r2SCAN predicts that MoIrGe in No. 74 has a heat of formation of -0.06 eV atom⁻¹. PBEsol predicts that Al₃InAsBi₃ in No. 25 has a heat of formation of 0.01 eV atom⁻¹. r2SCAN predicts that ZnGeAsSb in Cc has a heat of formation of -0.13 eV atom⁻¹. LDA gives Zr₃NbPd₈ in No. 12 (remark: doubtful: it includes the strain energy of another functional's geometry) a heat of formation of -0.69 eV atom⁻¹. HSE06 gives Ti₂MoGeSi₅ in No. 5 a heat of formation of -0.52 eV atom⁻¹. TM gives La₅Al in No. 65 (remark: doubtful: it includes the strain energy of another functional's geometry) a heat of formation of -0.09 eV atom⁻¹. HSE06 predicts that SrCaAu₂P₂ in No. 44 has a heat of formation of -0.95 eV atom⁻¹. vdW-DF-cx gives Na2Li2SrP2 in R-3m (remark: doubtful: it includes the strain energy of another functional's geometry) a heat of formation of -0.73 eV atom⁻¹. rev-vdW-DF2 gives ScRhCuAu in No. 47 (remark: doubtful: it includes the strain energy of another functional's geometry) a heat of formation of -0.65 eV atom⁻¹. PBEsol gives Sr₂SnO₂SeS in No. 8 a heat of formation of -1.95 eV atom⁻¹. WC gives V2WSi6 in C222 a heat of formation of -0.49 eV atom⁻¹. AM05 gives Hf4NiZn in Cmmm (remark: doubtful: it includes the strain energy of another functional's geometry) a heat of formation of -0.23 eV atom⁻¹. r2SCAN predicts that In₂O₃ in No. 62 has a heat of formation of -1.63 eV atom⁻¹. Experiment gives In2O3 (bixbyite, Ia-3) a formation enthalpy of -926 kJ/mol. SOGGA11 predicts that Na₃HF₂ in No. 164 has a heat of formation of -1.72 eV atom⁻¹. r2SCAN predicts that BaNbCuAs₂ in No. 119 has a heat of formation of -0.75 eV atom⁻¹. N12 gives Zn₂ZrTiO₆ in No. 146 a heat of formation of -2.44 eV atom⁻¹.